DFT results

Q: What does r2SCAN+rVV10 give for the iridium (111) surface with a quarter of its top-layer atoms replaced by silicon (remark: the added element's arrangement is assumed)?
A: The Ir d-band center relative to EF, topmost layer is -2.07 eV.

Q: What does PBEsol + Boltzmann transport with electron-phonon scattering give for α-elemental gallium (cell edges ordered a < c < b) (remark: the same calculation in r2SCAN missed its lab check on Hall coefficients for a constant mean free path; so anisotropic that a polycrystal's value can lie far from the mean; may not be converged; the phonons aren't converged)?
A: The low-field ordinary Hall constant at 295 K for a field applied along the a direction (positive if hole-like) is 1.56 ×10⁻¹⁰ m³/C, the low-field Hall coefficient R0 for H ∥ b at T = 295 K is -0.869 ×10⁻¹⁰ m³/C, the low-field ordinary Hall coefficient RH at 295 K for B ∥ c is -0.684 ×10⁻¹⁰ m³/C and the orientation-averaged normal Hall coefficient at 295 K (low field, negative for n-type conduction) is 0.003 ×10⁻¹⁰ m³/C.

Task: estimate the ωB97M-V//ωB97X-D3(BJ) result for the gas-phase oxidative addition Ir(EtCp) + CH3CH2I → Ir(C2H5)(EtCp)I (remark: this method missed its lab check on transition metals' reaction enthalpies; strong spin-orbit coupling is left out).
Answer: molar reaction enthalpy ΔrH at T = 298 K -380.7 kJ mol⁻¹, reaction Gibbs free energy (T = 100 °C, p = 1 bar) -305.0 kJ mol⁻¹, reaction Gibbs free energy (T = 200 °C, p = 1 bar) -283.9 kJ mol⁻¹, reaction Gibbs free energy (T = 300 °C, p = 1 bar) -262.9 kJ mol⁻¹ and reaction Gibbs free energy (T = 400 °C, p = 1 bar) -241.9 kJ mol⁻¹

Task: estimate the harmonic transition-state theory on optB88-vdW//rev-vdW-DF2 result for the reaction Al(CH3CH(CH2)CH3)I2* → AlI2* + CH3CH(CH2)CH3* on Al-terminated γ-TiAl(110) (remark: the same calculation in rev-vdW-DF2 missed its lab check on barriers; only an estimate, as no saddle converged).
Answer: log10 of the forward rate coefficient in s⁻¹ at 200 °C 9.5, log10 of the forward rate coefficient in s⁻¹ at 300 °C 10.0, log10 of the forward rate coefficient in s⁻¹ at 400 °C 10.3, log10 of the site-normalized backward rate constant in s⁻¹ at unit coverages, 300 °C 10.7 and log10 of the reaction probability per incident gas molecule at 300 °C 0.0

Q: What does PBE0-D3(BJ)/SMD//B3LYP-D4 give for the aqueous cleavage of the In-O bond of In(OH)2(H2O)-OZn(OH)(H2O)2 (a cluster model of an oxide of In, Ga, Zn or Sn, such as IGZO or ITO) by H2O2 (keeping its O-O bond) (3 further explicit waters, etchant at 1 mol/L, a path on which the metal first binds the new group) (remark: this method missed its lab check; the metal has fewer neighbors than in many solids, so may react far more easily than its film; the metal may hold too few waters; ωB97M-V's barriers on metals are below measured ones; forms with a further bridge, which can be much lower, were left out)?
A: The ΔG‡ at 25 °C (maximum rise in G from the reactants or any prior minimum) is 37.9 kJ mol⁻¹ and the log10 of the per-bond transition state theory rate in s⁻¹ at 25 °C in 1 M etchant is 6.1.

Task: estimate the LAK on r2SCAN geometries result for a Ga atom (neighbours O at 1.81, 1.84, 1.87 and 1.91 Å; nearest metal Zn at 2.77 Å; 4.71 Å from the defect) at an O vacancy (charge +1; the missing O was bonded to 2 Ga and 1 Zn; nearest metals Zn at 1.9 Å, Ga at 2.1 Å, Ga at 2.3 Å, Ga at 3.5 Å and Zn at 3.8 Å) in amorphous gallium zinc oxide with an atomic Ga:Zn ratio of 2:1 (remark: not checked against measurements; a learned potential made the glass; the isotropic part lacks core polarization; this form is never the stable one in HSE06).
Answer: isotropic hyperfine parameter for ⁶⁹Ga 33.7 MHz, ⁶⁹Ga principal hyperfine coupling (smallest in magnitude) 31.4 MHz, principal ⁶⁹Ga HFCC (middle in magnitude) 31.7 MHz and largest-magnitude principal value of the ⁶⁹Ga hyperfine tensor 38.1 MHz

Q: What does LAK on r2SCAN geometries give for a Zn atom (bonded to 4 O; 3.67 Å from the defect) at interstitial H (charge +1; as a hydroxyl; nearest metals In at 2.6 Å, In at 2.6 Å, Zn at 3.7 Å, Zn at 3.7 Å and Zn at 3.8 Å) in a-InGaZnO₄ at a low density of 4.75 g/cm³ (remark: such values missed their lab check; a learned potential made the glass)?
A: The QCC C_Q for Zn-67 is -16.3 MHz.

Task: estimate the transition-state theory on r2SCAN+rVV10 result for tricarbonyl(1,3-cyclohexadiene)ruthenium adsorbed on a full inhibitor layer of trimethoxy(propyl)silane (bound by Si(nPr)(OMe)3 + H* → SiC5H13O2* + CH4O; 2.8 per nm²), less one molecule per cell, on a-SiO₂ with a surface OH coverage of 4.1 per nm² (surface cell area 1.45 nm², p = 10 Pa) (remark: not checked against measurements; one patch of a glass that a learned potential made; the slab has a lower form; with estimated vibrations).
Answer: log10 θ_mol,eq (fractional, non-reactive) at 250 °C -8.1

Task: estimate the HSE06 on r2SCAN geometries result for an O atom (bonded to 1 Ga and 2 Zn; 3.81 Å from the defect) at interstitial H (charge +1; as a hydroxyl; nearest metals Ga at 2.4 Å, Zn at 2.6 Å, Zn at 2.7 Å, Zn at 2.8 Å and Ga at 3.2 Å) in amorphous indium gallium zinc oxide with an atomic ratio of In:Ga:Zn = 1:3:6 (remark: such values missed their lab check; a learned potential made the glass).
Answer: ¹⁷O NMR quadrupolar coupling parameter C_Q 2.59 MHz

Task: estimate the r2SCAN meta-GGA result for Se-doped wurtzite Zn₀.₆₇Mg₀.₃₃O (8.33% anion substitution) (zero pressure, one Zn₃₂Mg₁₆O₄₄Se₄ SQS, single-domain state) (remark: the same calculation in r2SCAN+rVV10 missed its lab check).
Answer: d33 13.0 pm/V, d31 -6.0 pm/V, d15 -10.5 pm/V and d33,f (clamped film, along c) 6.97 pm/V

Task: estimate the DD-r2SCAN + one-dimensional multiphonon theory with HSE06 coupling result for a vacancy on the oxygen sublattice (V(O)) in HfSiO₄ (hafnium(IV) silicate) (I4₁/amd) (μ_tot(q = -1) = 1 μB, μ_tot(q = -2) = 0 μB) (remark: one charge is never the lowest (negative U); the spin is unsure; a lower electronic state was found; the repulsion is overstated; such values missed their lab check badly, and real capture can be far faster).
Answer: σn (direct multiphonon, 300 K, q = -1) 5.2e-19 cm²

Q: What does r2SCAN-D4/SMD//B3LYP-D4 give for the process Si(CH₃)₃(OSiH₃) + H₂O → Si(OH)(CH₃)₃ + SiH₃(OH) in the aqueous phase (in pure water, 1 M undissociated molecules, continuum solvation only) (remark: checked against only a few measurements)?
A: The free energy of reaction ΔGr (T = 25 °C) is 7.4 kJ mol⁻¹.

Task: estimate the rev-vdW-DF2//r2SCAN+rVV10 result for HF at the β-Si₃N₄(0001) surface with Cl and NH densities of 6.0 and 6.0 per nm² (coverage 0.67 per nm², reacted: split into F (on Si) and HCl (with Cl from the surface, unbound), 1 F-H bond opened) (remark: not checked against measurements; other products may be lower).
Answer: reactive adsorption energy from the gas (negative if exothermic) -0.75 eV

Q: What does r2SCAN+rVV10 give for tetragonal (P42/nmc) ZrO2 with Mg on 3.12% of the cation sites and compensating vacancies on 1.56% of the O sites (clamped to the polar phase's (001) plane at 0% biaxial strain, in its own lowest orientation, one quasi-random Zr31MgO63 cell)?
A: The effective coordination number of Mg is 4.6, the average first-shell bond length of Mg is 2.072 Å, the effective coordination number of Zr is 6.4, the average first-shell bond length of Zr is 2.148 Å, the effective coordination number of O is 3.2 and the average first-shell bond length of O is 2.146 Å.

Task: estimate the HSE06 hybrid DFT result for a bismuth-on-indium substitution (Bi(In)) in c-diindium trioxide (6-coordinate In site, mean In–O bond length 2.19 Å, spin-only moments 0 μB (charge +2) and 1 μB (charge +1), charge +2 in a higher-lying local minimum) (remark: from an extrapolated curve; such barriers missed their lab check, and real ones can be far lower).
Answer: classical barrier to electron trapping by the defect in charge state +2, from configuration-coordinate curves 0.00 eV and Marcus barrier height for electron trapping at the defect with charge +2 0.00 eV

Q: What does ωB97M-V/SMD//B3LYP-D4 give for the second transition state in the aqueous cleavage of the Si-O bond of SiF-O at a corner of the cage Si4O6, whose other corners bear H (a cluster model of SiO2) by HF (3 further explicit waters, etchant at 1 mol/L, associative path; at this point: Si-O breaks and H transfer)?
A: The Si-O Wiberg bond order (bond to the leaving group) is 0.35, the partial charge on the central Si from IAO population analysis is 1.99 e and the leaving O atom charge (IAO) is -0.92 e.